First-principles data

binary-encounter-Bethe (BEB) theory on Hartree-Fock orbitals with an ωB97M-V threshold gives gaseous BaH (name: barium monohydride) (remark: not checked against measurements; too low, as an outer core shell is left out) a maximum total electron-impact ionization cross section of 9.22 Å² and a position of the maximum in the electron ionisation cross-section of 26 eV.
r²SCAN+rVV10//rev-vdW-DF2 gives the reaction Ni(dmap)2(g) + SiHCl3(g) + H2(g) → NiSi(s) + CH3N(CH3)CH2C(CH3)O(g) + CH3CHCH2(g) + CH3NCH2(g) + 3 HCl(g) + H2O(g) (dmap: 1-dimethylamino-2-propoxide) (remark: this method missed its lab check, putting depositions too far uphill) a ΔE_elec of reaction of 3.33 eV, a free energy of reaction, ΔGr, at 200 °C and a partial pressure of 1 bar for each gas of -0.48 eV, a free energy of reaction, ΔGr, at 300 °C and a partial pressure of 1 bar for each gas of -1.21 eV and a free energy of reaction, ΔGr, at 400 °C and a partial pressure of 1 bar for each gas of -1.94 eV.
LAK with a full core hole on r²SCAN geometries gives an O atom (neighbours Ga at 1.83 Å (which has 4 O), In at 2.10 Å (5 O), In at 2.30 Å (5 O)) in non-crystalline InGaZnO4 formed by cooling at 270 kelvin per picosecond (quenched structure 3, no defects, broadening of 1 eV, energy axis shifted so the ZnO peak matches experiment) (remark: not checked against measurements; a learned potential made the glass) a peak absorption cross section at the oxygen K edge (1st peak out of 3) of 0.84 Mb, a X-ray absorption cross-section σ at the 2nd of 3 O K-edge peaks of 0.99 Mb and an O K-edge XAS peak height (absolute cross section, 3rd of 3 peaks) of 0.59 Mb.
r²SCAN+rVV10 gives wurtzite GaN alloyed with Zn and Ti at 16.7% and 16.7% of the cation sites, respectively ((0001) thin film under +2% biaxial strain, one quasirandom Ga32Zn8Ti8N48 supercell) a density of 5.561 g cm⁻³, an effective polar phonon wavenumber perpendicular to c of 505 1/cm and an ω_eff,∥ of the polar phonons (∥ c) of 469 1/cm.
PBEsol ΔSCF on r²SCAN+rVV10 geometries gives a Ga atom (in CH3Ga; bonded to C, and to 3 Rh of the surface) of reacted GaMe3 (split into CH3Ga (on Rh) and 2 × CH3 (on Rh)) on pristine Rh(111) (surface concentration Γ = 1.01 nm⁻²) (remark: not checked against measurements; other products may be lower) a core-level Ga 2p3/2 binding-energy shift (relative to Ga bonded to 3 C in gaseous GaMe3, after adding the adsorbate-free surface's work function) of -1.69 eV.
r²SCAN+rVV10 predicts that the etch step (*O)2SiF2 + H(g) → (*O)SiF2• + *OH (H• breaking the Si-O back bond, from the O side; once the site has reacted with 1 HF) on OH-terminated amorphous SiO2 (4.1 OH nm⁻²) (initial bonds (Å) of one Si at the site: F 1.57, F 1.58, O 1.60, O 1.61, bond broken: 1.61 Å, cell area: 1.45 nm²) (remark: one patch of a glass that a learned potential made; one site of one small amorphous model; the surface is metastable, as it has a lower form) has an O–H distance of the newly created bond at the product geometry of 0.98 angstrom.
vdW-DF2 predicts that AlMe3 adsorbed on Ru(0001), with a full layer of H in fcc hollows (coverage 0.99 per nm², intact) (remark: not checked against measurements) has an Ead with ½ E(Al2Me6) as the gas-phase reference of -0.25 eV.
rev-vdW-DF2//r²SCAN+rVV10 gives dichlorobis(cyclopentadienyl)hafnium adsorbed on a full inhibitor layer of acetylacetone (enol) (bound by Hacac + OH* → C5H7O2* + H2O; 3.3 per nm²), less one molecule per cell, on amorphous HfO2 with 6.7 OH per nm² (1.19 nm² cell) (remark: not checked against measurements; one patch of a glass that a learned potential made) an adsorption energy of the intact molecule, negative when bound of -0.59 eV.
PBEsol on HSE06 geometries gives germanium substituting for aluminum paired with hydrogen in an interstitial position in alpha-Al2O3 (R-3c, No. 167) (charge +1, spin 1/2, about C1 symmetry, nucleus: Al with 6 O at 1.83 to 1.99 Å, 3.45 Å from the atom with the most spin) (remark: this charge is never the stable one; the isotropic part lacks core polarization) a ²⁷Al isotropic hyperfine coupling constant of 14.9 MHz and a ²⁷Al anisotropic hyperfine constant b (A∥ = a + 2b) of 1.37 MHz.
r²SCAN+rVV10 predicts that layered hexagonal GaN alloyed with Y (33.3% of the cation sublattice), flat layers imposed (lattice-matched in plane to wurtzite (0001), biaxially strained by +2%, one SQS supercell (Ga32Y16N48)) has an average Bader charge of Ga of 1.62 e, an average Bader charge of Y of 1.98 e and an average Bader charge of N of -1.74 e.
rev-vdW-DF2//r²SCAN+rVV10 predicts that the reaction In* + 3 F* + 2 Si(CH3)3(OCH3)(g) → In vacancy + InF(OCH3)2(g) + 2 SiF(CH3)3(g) at a top In atom (originally bonded to 6 F) on (01-12) surface of InF3 (A = 1.17 nm² per surface cell) (remark: r2SCAN+rVV10 missed its lab check on which materials etch) has a ΔE_rxn per atom removed (overall reaction) of 3.82 eV.
r²SCAN+rVV10 gives the band of the rock of CH3 bonded to Si (the highest in wavenumber of 3 such; 3 modes per cell) at the reacting site after the step O-H* + SiMe3(NMe2) → O-SiMe3* + HNMe2 on Si(100)-(2×1) surface made up of H–Si–Si–OH dimers with all OH groups on one side of the row (A_cell = 1.2 nm²) (remark: not checked against measurements; this method's intensities are noisy on Si and Ge, and weak ones by twofold or more; the product may have lower forms) an infrared intensity I⊥ (per cell, field perpendicular to the surface plane) of 69 km/mol.
PBEsol (partly with r²SCAN force constants) + T-matrix and Boltzmann transport predicts that the arsenic monovacancy (V_As) in zincblende BAs (charge +1, defect conc. 1E20 cm-3, w/o free-carrier scattering) (remark: the same calculation in r2SCAN missed its lab check on dopants that give free carriers; from a small supercell, whose images affect the defect strongly; a lower structure may have been missed; this charge state may not be the stable one) has a κL reduction at 300 K of 93 % and a 300 K thermal resistivity rise due to defects of 10 m K/kW.
ωB97M-V//ωB97X-D3(BJ) predicts that the gas-phase dissociative electron attachment e⁻ + SiCl3(acac) → SiCl2(acac)⁻ (rearranged) + Cl (acac: acetylacetonato) (remark: not checked against measurements) has a 0 K thermochemical threshold energy of 1.77 eV.
DFT (r2SCAN) gives the oxygen-containing [1-10] symmetric tilt boundary Σ11(113) in bcc molybdenum (number of solute atoms per unit GB area = 1.01 nm⁻²) (remark: this method missed its lab check) a ΔE_seg of the lowest-energy segregation site vs. the most stable bulk Mo site (negative = favourable) of -2.50 eV.
optB88-vdW//rev-vdW-DF2 predicts that the reaction Ru(dmbd)(CO)3* → Ru(CO)3* + dmbd* on Ru/Si-terminated CsCl-type RuSi(110) (dmbd: 2,3-dimethylbutadiene) (remark: the same calculation in rev-vdW-DF2 missed its lab check; the path may rise further; only an estimate, as no saddle converged) has a transition-state energy relative to the adsorbed reactant of 0.56 eV and an Ea,app (from the gas-phase reactant) of -0.33 eV.